{"formula": "Hg5Cd12GeSe6S12", "sg": "#8", "case": "without spin polarization", "xc": "r²SCAN+rVV10", "theoretical density [g/cm^3]": 5.75, "atomisation energy per atom [eV/atom]": 2.69}
{"formula": "Re23OsAl24Si24", "sg": "#38", "xc": "DFT-r2SCAN", "theoretical density [g/cm^3]": 9.95, "decomposition energy (negative if stable) [meV atom⁻¹]": 58, "atomisation energy per atom [eV/atom]": 5.74, "D(E_F) [per eV per atom]": 0.11}
{"formula": "CaLaPd6B", "sg": "#216", "xc": "DFT-r2SCAN", "theoretical density [g/cm^3]": 9.19, "decomposition energy (negative if stable) [meV atom⁻¹]": -12, "atomisation energy per atom [eV/atom]": 4.84, "D(E_F) [per eV per atom]": 0.44}
{"formula": "NaTlF4", "sg": "#186", "xc": "DFT-r2SCAN", "theoretical density [g/cm^3]": 6.17, "decomposition energy (negative if stable) [meV atom⁻¹]": 30, "atomisation energy per atom [eV/atom]": 3.46}
{"formula": "YAsP4", "sg": "#11", "xc": "DFT-r2SCAN", "theoretical density [g/cm^3]": 3.77, "decomposition energy (negative if stable) [meV atom⁻¹]": 15, "atomisation energy per atom [eV/atom]": 4.05}
{"formula": "CsTi2OTe2", "sg": "#123", "xc": "DFT-PBEsol", "theoretical density [g/cm^3]": 5.73, "decomposition energy (negative if stable) [meV atom⁻¹]": -25, "D(E_F) [per eV per atom]": 0.38}
{"formula": "Ni4OF6", "sg": "#2", "xc": "r²SCAN+U", "theoretical density [g/cm^3]": 4.97}
{"formula": "B8SbAs7", "sg": "#216", "xc": "DFT-r2SCAN", "theoretical density [g/cm^3]": 5.34, "decomposition energy (negative if stable) [meV atom⁻¹]": 105, "atomisation energy per atom [eV/atom]": 4.53}
{"formula": "Ni2CuSi", "sg": "#123", "xc": "DFT-r2SCAN", "theoretical density [g/cm^3]": 8.01, "atomisation energy per atom [eV/atom]": 4.76, "D(E_F) [per eV per atom]": 0.413}
{"formula": "RbNb4O10", "sg": "P-1", "xc": "DFT-r2SCAN", "theoretical density [g/cm^3]": 4.00, "decomposition energy (negative if stable) [meV atom⁻¹]": 29, "atomisation energy per atom [eV/atom]": 6.47, "D(E_F) [per eV per atom]": 0.15}
{"formula": "SrRuO3", "sg": "#148", "xc": "DFT-r2SCAN", "theoretical density [g/cm^3]": 5.74, "decomposition energy (negative if stable) [meV atom⁻¹]": 130, "atomisation energy per atom [eV/atom]": 5.24, "experimental value": "SrRuO3 (orthorhombic, Pnma): density 6.484 g/cm³"}
{"formula": "Sc2TaN3", "sg": "#62", "xc": "DFT-r2SCAN", "theoretical density [g/cm^3]": 7.95, "decomposition energy (negative if stable) [meV atom⁻¹]": 85, "atomisation energy per atom [eV/atom]": 6.95, "D(E_F) [per eV per atom]": 0.25}
{"formula": "Li2ScSiN3", "sg": "#12", "xc": "DFT-r2SCAN", "theoretical density [g/cm^3]": 3.02, "atomisation energy per atom [eV/atom]": 4.97}
{"formula": "ScTi36Si17N18", "sg": "#187", "xc": "DFT-r2SCAN", "theoretical density [g/cm^3]": 4.67, "atomisation energy per atom [eV/atom]": 6.00, "D(E_F) [per eV per atom]": 0.35}
{"formula": "Ni3Be2", "sg": "#123", "xc": "DFT-r2SCAN", "theoretical density [g/cm^3]": 7.13, "decomposition energy (negative if stable) [meV atom⁻¹]": 18, "atomisation energy per atom [eV/atom]": 4.66, "D(E_F) [per eV per atom]": 0.67}
{"formula": "BaAc2GeSe2", "sg": "#164", "xc": "r²SCAN+rVV10", "theoretical density [g/cm^3]": 6.63, "decomposition energy (negative if stable) [meV atom⁻¹]": 17, "atomisation energy per atom [eV/atom]": 5.10}
{"formula": "Ge2TaMoN5", "sg": "#187", "xc": "DFT-r2SCAN", "theoretical density [g/cm^3]": 7.95, "decomposition energy (negative if stable) [meV atom⁻¹]": 74, "atomisation energy per atom [eV/atom]": 5.55, "D(E_F) [per eV per atom]": 0.09}
{"formula": "Al2Si2B2O5N2(PO4)(OH)", "sg": "#1", "xc": "DFT-r2SCAN", "theoretical density [g/cm^3]": 2.56, "decomposition energy (negative if stable) [meV atom⁻¹]": 29, "atomisation energy per atom [eV/atom]": 6.15}
{"formula": "ordered GaSb0.5P0.5", "sg": "#33", "xc": "r²SCAN+rVV10", "theoretical density [g/cm^3]": 5.09, "decomposition energy (negative if stable) [meV atom⁻¹]": 39, "atomisation energy per atom [eV/atom]": 3.42}
{"formula": "Ti3Ru2Ag2", "sg": "I4/mmm", "xc": "DFT-r2SCAN", "theoretical density [g/cm^3]": 8.46, "atomisation energy per atom [eV/atom]": 5.03, "D(E_F) [per eV per atom]": 0.602}
{"formula": "Sr2Y2Cu5Al", "sg": "R3m", "xc": "DFT-r2SCAN", "theoretical density [g/cm^3]": 4.84, "decomposition energy (negative if stable) [meV atom⁻¹]": 32, "atomisation energy per atom [eV/atom]": 3.71, "D(E_F) [per eV per atom]": 0.57}
{"formula": "Fe2Cr4O15", "sg": "#5", "xc": "r²SCAN+U+rVV10", "theoretical density [g/cm^3]": 3.34, "decomposition energy (negative if stable) [meV atom⁻¹]": 54}
{"formula": "Be3ReO2(OH)N2", "sg": "#6", "xc": "r²SCAN+rVV10", "theoretical density [g/cm^3]": 6.30, "decomposition energy (negative if stable) [meV atom⁻¹]": 29, "atomisation energy per atom [eV/atom]": 5.91}
{"formula": "Ca2MgRh2", "sg": "#71", "xc": "DFT-r2SCAN", "theoretical density [g/cm^3]": 4.85, "decomposition energy (negative if stable) [meV atom⁻¹]": -22, "atomisation energy per atom [eV/atom]": 3.78, "D(E_F) [per eV per atom]": 0.40}
{"formula": "AlWO4", "sg": "#109", "xc": "DFT-r2SCAN", "theoretical density [g/cm^3]": 7.58, "decomposition energy (negative if stable) [meV atom⁻¹]": 87, "atomisation energy per atom [eV/atom]": 6.43, "experimental value": "AlWO4 (C2/m): density 7.69 g/cm³ (single crystal)"}
{"formula": "GeSb3Te6", "sg": "#11", "xc": "r²SCAN+rVV10", "theoretical density [g/cm^3]": 6.10, "decomposition energy (negative if stable) [meV atom⁻¹]": 65, "atomisation energy per atom [eV/atom]": 2.80, "D(E_F) [per eV per atom]": 0.34}
{"formula": "Mg5Pt6Hg", "sg": "#123", "xc": "DFT-r2SCAN", "theoretical density [g/cm^3]": 13.09, "decomposition energy (negative if stable) [meV atom⁻¹]": 30, "atomisation energy per atom [eV/atom]": 4.36, "D(E_F) [per eV per atom]": 0.21}
{"formula": "ScW2Mo", "sg": "#216", "xc": "DFT-r2SCAN", "theoretical density [g/cm^3]": 12.76, "decomposition energy (negative if stable) [meV atom⁻¹]": 211, "atomisation energy per atom [eV/atom]": 6.19, "D(E_F) [per eV per atom]": 1.01}
{"formula": "Ac3GeS2", "sg": "#139", "xc": "DFT-r2SCAN", "theoretical density [g/cm^3]": 7.34, "decomposition energy (negative if stable) [meV atom⁻¹]": 43, "atomisation energy per atom [eV/atom]": 5.26, "D(E_F) [per eV per atom]": 0.37}
{"formula": "TiW3C4", "sg": "#160", "xc": "DFT-r2SCAN", "theoretical density [g/cm^3]": 12.99, "decomposition energy (negative if stable) [meV atom⁻¹]": 33, "atomisation energy per atom [eV/atom]": 7.74, "D(E_F) [per eV per atom]": 0.11}
{"formula": "K9Ga25As20", "sg": "#215", "xc": "r²SCAN+rVV10", "theoretical density [g/cm^3]": 4.81, "decomposition energy (negative if stable) [meV atom⁻¹]": 37, "atomisation energy per atom [eV/atom]": 3.12}
{"formula": "pyrochlore TlNbO3", "xc": "DFT-r2SCAN", "theoretical density [g/cm^3]": 7.55, "decomposition energy (negative if stable) [meV atom⁻¹]": 6, "atomisation energy per atom [eV/atom]": 5.71}